Simulation summary

hexagonal ZrP (101̄0) surface / r²SCAN / surface energy: 1.37 J/m2
stannite CuZn₂InSe₄ / Boltzmann equation in r²SCAN / share of the lattice thermal conductivity that is tunnelling between modes at 300 K by the Boltzmann equation in r2SCAN: 1.75 % / ratio of the best direction's lattice thermal conductivity to the worst's at 300 K by the Boltzmann equation in r2SCAN: 1.00 / lattice thermal conductivity in its worst direction at 300 K by the Boltzmann equation in r2SCAN: 8.23 W/(m K) / mean width of the phonons, as a share of their frequency, at 300 K by the Boltzmann equation in r2SCAN: 1.82 % / mean lattice thermal conductivity at 300 K by the Boltzmann equation in r2SCAN: 8.24 W/(m K)
Fe₅B₂ (space group Cmmm) / r²SCAN / volume: 9.7 Å³/atom
NaZn₂GaSe₄ (space group I4̄2m) / Boltzmann equation in r²SCAN / share of the lattice thermal conductivity that is tunnelling between modes at 300 K by the Boltzmann equation in r2SCAN: 3.90 % / ratio of the best direction's lattice thermal conductivity to the worst's at 300 K by the Boltzmann equation in r2SCAN: 1.11 / lattice thermal conductivity in its worst direction at 300 K by the Boltzmann equation in r2SCAN: 3.13 W/(m K) / mean width of the phonons, as a share of their frequency, at 300 K by the Boltzmann equation in r2SCAN: 1.66 % / mean lattice thermal conductivity in r2SCAN at 300 K: 3.4 W/(m K)